| Crystal | Symmetry | Theory | Theoretical max. energy gap near EF [eV] | Theoretical energy gap between occupied and unoccupied states [eV] |
|---|---|---|---|---|
| ordered K₁.₅Na₀.₅ZnSn | #6 | B3LYP | 1.062 | 1.062 |